Calculated properties

- SiC [P42/mnm], +0.8% biaxial strain in the (001) plane: MACE-MPA-0 (machine-learned potential) energy relative to the unstrained cell 1.974 meV/atom, mean in-plane stress, positive in tension 3.555 GPa
- CaMgPH [R-3m], +2% biaxial strain in the (11-20) plane: DFT-r2SCAN energy relative to the unstrained cell 4.861 meV/atom, mean in-plane stress, positive in tension 2.035 GPa
- In₃AlNP₃ [No. 8], +1.8% shear strain between [001] and [010]: r2SCAN+D3(BJ)-ATM energy relative to the unstrained cell 0.902 meV/atom, shear stress 0.765 GPa
- rock-salt GaN [Fm-3m], -3% biaxial strain in the (111) plane, other dimensions held: GFN1-xTB (tight binding) energy relative to the unstrained cell 18.91 meV/atom, mean in-plane stress, positive in tension -9.874 GPa
- In₂Ga₂BAs₅ [No. 119], +4.5% uniaxial strain along [110], other dimensions held: DFT-PBEsol energy relative to the unstrained cell 13.81 meV/atom, uniaxial stress, positive in tension 4.289 GPa
- PbGe₃Si [No. 44], +3% uniaxial strain along [010]: PET-MAD-S 1.6 (machine-learned potential) energy relative to the unstrained cell 5.626 meV/atom, uniaxial stress, positive in tension 2.347 GPa
- 10H-ZnS [No. 186], +1.5% biaxial strain in the (11-20) plane: Stillinger-Weber (force field) energy relative to the unstrained cell 2.631 meV/atom, mean in-plane stress, positive in tension 1.415 GPa
- BaAl2O4 [P6322], +0.75% uniaxial strain along [1-100]: rigid-ion Morse (force field) energy relative to the unstrained cell 0.176 meV/atom, uniaxial stress, positive in tension 0.506 GPa
- β-cristobalite-type GeO₂ [No. 122], +1.2% uniaxial strain along [001]: DFT-PBEsol energy relative to the unstrained cell 0.192 meV/atom, uniaxial stress, positive in tension 0.355 GPa
- beta-BeO, -0.5% uniaxial strain along [001]: Tersoff (force field) energy relative to the unstrained cell 0.292 meV/atom, uniaxial stress, positive in tension -2.357 GPa
- zinc-blende SiGe, +2.25% uniaxial strain along [110]: DFT-r2SCAN energy relative to the unstrained cell 5.024 meV/atom, uniaxial stress, positive in tension 3.402 GPa
- InAl₃Sb₂As₂ [No. 8], -1.6% biaxial strain in the (010) plane: r2SCAN+D4 energy relative to the unstrained cell 5.544 meV/atom, mean in-plane stress, positive in tension -2.069 GPa
- Cs₂RbRhCl₆ [No. 225], +4.5% shear strain between [110] and [001]: DFT (LDA) energy relative to the unstrained cell 0.776 meV/atom, shear stress 0.191 GPa
- Ti₃Au [No. 123], -1% biaxial strain in the (001) plane: PET-OMAD-S (machine-learned potential) energy relative to the unstrained cell 0.607 meV/atom, mean in-plane stress, positive in tension -0.644 GPa
- SiO₂ [No. 122], +3% uniaxial strain along [110], other dimensions held: DFT-PBEsol energy relative to the unstrained cell 2.211 meV/atom, uniaxial stress, positive in tension 1.563 GPa
- rutile SnO₂, +1.5% shear strain between [001] and [110]: DFT-r2SCAN energy relative to the unstrained cell 0.861 meV/atom, shear stress 1.500 GPa
- Al₂ZrO₅ [No. 63], +0.5% biaxial strain in the (001) plane: DFT-r2SCAN energy relative to the unstrained cell 0.546 meV/atom, mean in-plane stress, positive in tension 1.559 GPa
- Ag₂Cu₂TiTe₄ [No. 121], -0.75% biaxial strain in the (001) plane: DFT-PBEsol energy relative to the unstrained cell 0.594 meV/atom, mean in-plane stress, positive in tension -0.502 GPa
- In₄Sb₃Bi [No. 215], +4.5% biaxial strain in the (001) plane: DFT-r2SCAN energy relative to the unstrained cell 23.04 meV/atom, mean in-plane stress, positive in tension 2.220 GPa
- Sn₆STe₅ [No. 164], -4.5% biaxial strain in the (10-10) plane: N12 (remark: doubtful) energy relative to the unstrained cell 25.77 meV/atom
- InAl₅N₄As₂ [No. 146], +0.8% biaxial strain in the (0001) plane: DFT (LDA) energy relative to the unstrained cell 1.581 meV/atom, mean in-plane stress, positive in tension 2.033 GPa
- BeZn₄SeTe₄ [No. 44], +0.75% biaxial strain in the (001) plane: DFT-PBEsol energy relative to the unstrained cell 0.655 meV/atom, mean in-plane stress, positive in tension 0.545 GPa
- Si₂CSn [No. 42], +3% biaxial strain in the (010) plane: DFT-r2SCAN energy relative to the unstrained cell 22.13 meV/atom, mean in-plane stress, positive in tension 6.030 GPa
- MgO [No. 225], +2.4% biaxial strain in the (110) plane: vdW-DF-cx energy relative to the unstrained cell 11.96 meV/atom, mean in-plane stress, positive in tension 8.158 GPa
- GaAl3N4 [Amm2], -1% uniaxial strain along [100]: PET-MAD-S 1.6+D3(BJ) (machine-learned potential) energy relative to the unstrained cell 1.109 meV/atom, uniaxial stress, positive in tension -3.389 GPa
- SrThBr₆ [No. 148], -1% biaxial strain in the (0001) plane: PET-OMat-S+D3(BJ) (machine-learned potential) energy relative to the unstrained cell 0.546 meV/atom, mean in-plane stress, positive in tension -0.253 GPa
- akimotoite (MgSiO3) [R-3], -1.5% uniaxial strain along [1-100]: DFT-r2SCAN energy relative to the unstrained cell 2.459 meV/atom, uniaxial stress, positive in tension -6.024 GPa
- GaAlB₃N₅ [No. 160], +1.5% biaxial strain in the (0001) plane, other dimensions held: DFT-PBEsol energy relative to the unstrained cell 6.905 meV/atom, mean in-plane stress, positive in tension 9.121 GPa
- MgCdZn₂Se₂S₂ [No. 5], -1.5% biaxial strain in the (001) plane: DFT-r2SCAN energy relative to the unstrained cell 2.778 meV/atom, mean in-plane stress, positive in tension -1.281 GPa
- TaNbP2 [Pmm2], -1.5% biaxial strain in the (010) plane: PET-OMat-S (machine-learned potential) energy relative to the unstrained cell 6.993 meV/atom, mean in-plane stress, positive in tension -4.697 GPa
- epsilon-Co₃N, +1.5% uniaxial strain along [0001]: MACE-MPA-0 (machine-learned potential) energy relative to the unstrained cell 1.468 meV/atom, uniaxial stress, positive in tension 3.325 GPa
- Li₂Nb₂Se₃S [No. 156], +3% uniaxial strain along [11-20], other dimensions held: DFT-PBEsol energy relative to the unstrained cell 7.653 meV/atom, uniaxial stress, positive in tension 4.625 GPa